| formula | symmetry | functional | remark | formation energy [eV/atom] |
|---|---|---|---|---|
| NaCuO2 | Cmcm | DFT (PBEsol) | - | -1.03 |
| HfNbO4 | P21/m | RPBE | doubtful: it includes the strain energy of another functional's geometry | -2.72 |
| K3RbSeTe4 | R3m, No. 160 | DFT (PBE) | - | -0.60 |
| ordered FeS0.25Te0.75 | Amm2, No. 38 | PET-OMat-S (machine-learned potential) | doubtful: it includes the strain energy of another functional's geometry | -0.12 |
| Ni4Hg3Sn3 | P2/m, No. 10 | DFT (PBE) | - | -0.01 |
| LiMnBi2 | P4/nmm, No. 129 | DFT (PBEsol) | not the ground state | 0.08 |
| LaScTa2S8 | Cm, No. 8 | r2SCAN+rVV10 | - | -1.53 |
| Sr3ZnV2O9 | P-3m1, No. 164 | PBE+U | - | -2.75 |